[RPA+rSE@PBEsol//r2SCAN+rVV10] Si(100)-(2×1) with one NH₂ and one H on each dimer (NH₂ all on the same side of the row) and adsorbed H₂S, molecular adsorbate, areal density 0.85 nm⁻² (remark: not checked against measurements): adsorption energy, negative when adsorption is favourable = -0.31 eV
[r2SCAN+rVV10] BuOH adsorbed on amorphous SiO2 with 4.1 F per nm², coverage 0.69 per nm², intact (remark: not checked against measurements; one small patch, and a learned potential made the glass; the surface is metastable, as it has a lower form): adsorption energy, negative when adsorption is favourable = -0.66 eV
[HSE06-D3//r2SCAN+rVV10] hydroxylated monoclinic ZrO₂(-111) (4.5 bridging OH per nm²) with adsorbed PH₃, molecular adsorbate, areal density 0.75 nm⁻² (remark: not checked against measurements): adsorption energy, negative when adsorption is favourable = -0.72 eV
[r2SCAN+rVV10//rev-vdW-DF2] Al(CH₃)₂I adsorbate on Mo(321) (remark: the same calculation in rev-vdW-DF2 missed its lab check; some starts fell apart, so it may be short-lived): surface binding energy of the adsorbate, E_b (negative if bound) = -3.52 eV, formation energy referenced to solid Al and gas-phase CH₄, HI and H₂ = -3.19 eV